Calculated properties

formula & functional & remark & result \\
\hline
a-As$_{0.48}$Se$_{0.35}$In$_{0.17}$ & r²SCAN+rVV10 & a learned potential made the glass & mean Born charge (As) 0.30 e; mean Born charge (In) 3.22 e; mean Born charge (Se) -1.98 e \\
amorphous Ta$_{0.51}$Ti$_{0.49}$ alloy & r2SCAN & a learned potential made the glass; some cells are partly ordered & density 10.8 g/cm³ \\